First-principles data

RuCl2(CO) adsorbed on Ru(0001) precovered with 5.9 N per nm², 1.02 nm² cell
functional: rev-vdW-DF2
remark: the layer rearranges into a higher form than its reference, and a lower one may exist
shortest adsorbate-surface Ru-Ru bond length: 2.48 Å
shortest Cl–Ru bond length between adsorbate and surface: 2.45 Å
length of the Ru–C bond in the adsorbed state: 1.88 Å
length of the C–O bond in the adsorbed state: 1.16 Å
length of the Ru–Cl bond in the adsorbed state: 2.37 Å

H migration at W(110) (toward the bulk), 1.8 H/nm², most stable site at depth ≤ 2.15 Å → most stable site at 2.15–4.3 Å depth
functional: rev-vdW-DF2
overall activation barrier Ea (not ZPE-corrected): 0.37 eV
shift in activation energy due to zero-point vibrations: -0.03 eV
rate prefactor ν at 300 °C: 1.1e+13 s⁻¹

GaN, Ag replacing Ga
functional: DD-RSH-CAM
highest stable charge state: 1 e
lower limit of the stable charge states: -2 e

yttrium in place of an tantalum atom in amorphous Ta2N, mean across local environments, one per site
functional: PBEsol on r2SCAN geometries
remark: not checked against measurements; a learned potential made the glass; only 2 sites gave a value; sites were chosen for an easy hop of the host's atom
vacancy binding energy, Eb, with a neighbouring Ta vacancy (positive if attractive): 1.37 eV

hexagonal BN, Br replacing N
functional: DFT-HSE06
E_ZPL (electron capture, initial charge +1): 3.19 eV
reorganisation energy λ for electron capture by a centre of charge +1: 1.28 eV
mean phonon energy ħω for electron capture at q = +1: 64 meV
lower bound on the HR factor for electron capture at charge +1: 19.9
classical electron capture barrier for charge state +1: 0.71 eV
PL band maximum ħω_max for radiative capture of a CBM electron in charge state +1: 1.90 eV

wurtzite-type GaN substituted with magnesium on 6.25% of the cation sites and compensating nitrogen vacancies on 2.08% of the nitrogen sites, zero stress, one Ga45Mg3N47 special quasirandom structure (SQS)
functional: DFT-r2SCAN
remark: not checked against measurements
kt^2: 1.8 %

TaN(100) (cubic, clean, distorted), surface Ta atom (bonded to 5 N, and to Si of the adsorbate; 0.6 Å below the adsorbate-free surface's top heavy atom) beside reacted SiMe3Cl (split into C3H9Si (on Ta) and Cl (on Ta)), adsorbed at an areal density of 0.65/nm²
functional: PBEsol ΔSCF on r2SCAN+rVV10 geometries
remark: its lab check passed, but had no case like this; the thin slab distorts; the surface is metastable, as it has a lower form; the slab is probably too thin, so it may be 0.4 eV off; its calibration, in a metal, may not carry over; other products may be lower
Ta 4f7/2 core-level binding energy relative to EF (calibrated against one experimental peak): 23.48 eV

[Ge(C3H3O4)(OH)3] species in an aqueous medium, tetrahedral, singlet, ligand bound by 1 carboxyl O, protonated at carboxyl O; ligand, in any protonation state: malonate
functional: B3LYP-D4/C-PCM with no outer waters
largest harmonic vibrational wave number ν̃: 3775 cm⁻¹

Sc single atom on freestanding graphene with a V6 hole (one C6 ring removed) edged by 6 substitutional N atoms
functional: RPBE on r2SCAN+rVV10 geometries
remark: the same calculation in r2SCAN+rVV10 missed its lab check
adsorption energy at the most stable site, relative to the isolated atom (positive = bound): 6.72 eV
energy change from an adatom on the pristine sheet to the most stable site: -5.86 eV

Sn-doped polar orthorhombic ZrO2 (Pca2₁) with Sn on 3.12% of cation sites, fully relaxed, one Zr31SnO64 SQS, uniform shift-across (SA) switching path through Pbcm, O passing through the cation planes
functional: r2SCAN+rVV10
transition-state volume per cation: 33.01 Å3
theoretical Eg (at the transition state): 4.4 eV

O–Mg pair (neutral atoms, isolated), energies in the center-of-mass system, collision at zero impact parameter, lowest state found
functional: scalar-relativistic ωB97M-V
remark: not checked against measurements
distance of closest approach r0 at E = 1000 eV: 0.3029 Å
distance of closest approach r0 at E = 3000 eV: 0.1723 Å

m-HfO2(-111), clean surface, ligand transfer O* + NbF5 → O-NbF4* + F*, which hands F to a top Hf atom (originally bonded to 6 O), 1.31 nm^2 surface supercell
functional: r2SCAN+rVV10
new F–Hf bond length in the product: 1.92 Å
new Nb–O bond length in the product: 1.83 Å

bare TiN(100), bis(ethylcyclopentadienyl)ruthenium adsorbed on a full inhibitor layer of bis(dimethylamino)dimethylsilane (bound by SiMe2(NMe2)2 → SiC4H12N* + C2H6N*; 1.1 per nm²), less one molecule per cell,, 1.78 nm² cell
functional: rev-vdW-DF2//r2SCAN+rVV10
remark: not checked against measurements
adsorption energy for molecular (undissociated) adsorption, negative if favorable: -0.94 eV

antipolar orthorhombic (Pbca) ZrO2 with C on 6.25% of the cation sites, stress-free, one quasi-random Zr30C2O64 cell
functional: HSE06 on r2SCAN+rVV10 geometries
remark: not checked against measurements
highest occupied state relative to that of the ferroelectric Pca2_1 phase (anion alignment): -0.09 eV
ΔE_CBM vs polar Pca21 phase (anion alignment): -0.16 eV

4H-SiC, Si vacancy paired with O replacing C, 4H polytype, charge -1, spin 1/2, on the hexagonal site of C and the quasi-cubic site of Si, about C1 symmetry, nucleus: C with 3 Si at 1.83 to 1.84 Å, with the most spin
functional: DD-PBE0 on HSE06 geometries
isotropic HFCC for ¹³C: 109 MHz
axial component b of the carbon-13 hyperfine tensor (A∥ = a + 2b): 55.6 MHz
Voronoi atomic spin population ρ: 0.638 electrons

hydroxylated α-cristobalite SiO2(101) (single silanols, 4.9 OH/nm²), C atom (in C6H18N3Zr; bonded to 3 H and N; one of 6 alike) of the adsorbed product of the step O-H* + Zr(NMe2)4 → O-Zr(NMe2)3* + HNMe2, adsorbed at an areal density of 0.61/nm²
functional: PBEsol ΔSCF on r2SCAN+rVV10 geometries
remark: not checked against measurements; the product may have lower forms
core-level shift (CLS) of C 1s relative to C with 3 H and one N as bonded neighbours in the isolated Zr(NMe2)4 molecule: -0.34 eV

clean ZrN(100) surface with an adsorbed Rh_3 cluster, adsorption only, no surface reaction
functional: DFT-PBEsol
remark: the same calculation in r2SCAN+rVV10 missed its lab check
energy of the heaped or upright form less the flat-lying form: 0.89 eV

gas-phase reaction B(OiPr)3 + H2O → B(OH)(OiPr)2 + iPrOH
functional: transition-state theory on ωB97M-V//PBE0-D3(BJ)
remark: not checked against measurements; the barrier from the reactants' complex may be much higher
log10(k′/s⁻¹), with k′ the pseudo-first-order rate constant at 100 Pa co-reactant and 200 °C: -7.9
log10(k′/s⁻¹), with k′ the pseudo-first-order rate constant at 100 Pa co-reactant and 300 °C: -6.1
log10(k′/s⁻¹), with k′ the pseudo-first-order rate constant at 100 Pa co-reactant and 400 °C: -4.8

cyclic C(CH2CH3)CH2CH2CH2CH adsorbed on the Rh(111) surface
functional: detailed balance with unit sticking on optB88-vdW//rev-vdW-DF2
remark: the same calculation in rev-vdW-DF2 missed its lab check on binding energies
log10(k_des/s⁻¹) at 200 °C: 2.6
log10(k_des/s⁻¹) at 300 °C: 5.3
log10(k_des/s⁻¹) at 400 °C: 7.1

pyridine adsorbed on hydroxylated bixbyite Y2O3(111), with 3.1 bridging OH per nm², coverage 0.52 per nm², intact
functional: r2SCAN+rVV10
remark: not checked against measurements
ΔE_ads (negative means binding): -1.10 eV

the reactant complex of the gas-phase reaction SiCl3(CH2CH2CH3) + Si(O)(OSiH3)3 → SiCl3(CH2CHCH3) + Si(OH)(OSiH3)3, doublet; second reactant: a molecular model of a non-bridging oxygen, which is an Si-O radical; surface modeled: silica
functional: PW6B95-D3(BJ)//ωB97X-D3(BJ)
remark: not checked against measurements
enthalpy change from the free reactants at 298 K: -31.6 kJ/mol

gaseous AlOF⁻, doublet, anion of: fluorooxoaluminium
functional: ωB97X-D3(BJ)
aluminum–oxygen distance: 1.638 Å
aluminum–fluorine distance: 1.713 Å
F–Al–O valence angle: 131 degrees

Zn [P63/mmc], slip by 1/3[-1-123] on (11-22)
functional: PBEsol on r2SCAN geometries
remark: not checked against measurements
γus (normal relaxation only): 645 mJ/m²

gas-phase oxygen atom transfer (OAT) reaction of Ni(CO)3 with N2O forming NiO(CO)3 and N2
functional: PW6B95-D3(BJ)//ωB97X-D3(BJ)
remark: the same calculation in ωB97M-V missed its lab check on activation energies; a far lower saddle may exist
enthalpic barrier at 298 K from infinitely separated reactants along the triplet reaction path: 191.4 kJ/mol

a-InGaZnO4 obtained at a quenching rate of 3 K ps⁻¹, O atom (bonded to 1 Ga and 2 Zn at 1.81 to 1.89 Å), defect-free, melt-quenched sample 4
functional: DFT-r2SCAN
remark: such values missed their lab check; a learned potential made the glass
¹⁷O NMR quadrupolar coupling parameter C_Q: 4.55 MHz
quadrupolar asymmetry parameter ηQ: 0.72

Al [Fm-3m], jump of one solute Sb atom into a neighboring Al vacancy, 2.83 Å jump with fractional vector 0, 0.5, 0.5
functional: LAK + a wind-force scattering model
remark: the same calculation in r2SCAN missed its lab check
electron-wind coefficient K = Z*_wind ρ for current along the jump (negative for a push along the electron flow): -301 μΩ cm

amorphous In-Ga-Zn oxide (In:Ga:Zn = 1:1:2), Ga atom (bonded to 4 O; 3.69 Å from the defect) at an O vacancy holding one H (charge -1; as H on metal; the missing O was bonded to 1 In, 1 Ga and 2 Zn; nearest metals Zn at 1.9 Å, Zn at 1.9 Å, In at 2.5 Å, Ga at 2.9 Å and In at 3.4 Å)
functional: DFT-r2SCAN
remark: such values missed their lab check; a learned potential made the glass; it may ionize in a larger cell; metals trap two of the electrons, and in HSE06 such forms are almost never as stable as charge +1; includes a lasting rearrangement of the glass
⁷¹Ga quadrupolar coupling constant C_Q: 20.9 MHz
quadrupolar asymmetry parameter ηQ: 0.28

fourth transition state in the aqueous cleavage of the Si-N bond of Si(NH2)3-NHSiH3 (a cluster model of silicon nitride) by water (helped by HF), 3 further explicit waters, etchant at 1 mol/L, associative path; at this point: Si-N breaks
functional: B3LYP-D4/C-PCM
silicon–nitrogen separation along the bond to the leaving group: 2.773 Å
imaginary frequency magnitude: 38 cm⁻¹

initially bare Pt(111), after adsorbing 11.2 Br per nm², reaction 1/2 Br2(g) → Br(surface), 0.80 nm² cell
functional: rev-vdW-DF2//r2SCAN+rVV10
remark: r2SCAN+rVV10 missed its lab check; a rebuilt layer, which a real surface needn't reach; r2SCAN+rVV10's magnetism here may be an artefact
mean differential reaction energy over the range from zero to this coverage: -1.03 eV
coverage-averaged reaction energy, 7.5 nm⁻² → this coverage: -0.60 eV

the gas-phase dissociation WF5(NEt2)⁻ → WF5 + NEt2⁻
functional: ωB97M-V//ωB97X-D3(BJ)
remark: not checked against measurements
dissociation energy (T = 0 K): 4.99 eV

gas-phase dissociative ionization e⁻ + BMe2Cl → BMe2⁺ + Cl + 2 e⁻
functional: ωB97M-V//ωB97X-D3(BJ)
remark: not checked against measurements
thermochemical threshold at 0 K: 11.29 eV

Ga in place of one Pd atom 2.3 Å below the Pd(111) surface
functional: r2SCAN+rVV10 on rescaled rev-vdW-DF2 geometries
remark: the same calculation in rev-vdW-DF2 missed its lab check on pure metals
E_form(Ga_Pd) with respect to GaH3(g) − 3/2 H2(g) and solid Pd: -3.86 eV
ΔE_seg (this site minus the equivalent site at 4.5 Å depth): -0.10 eV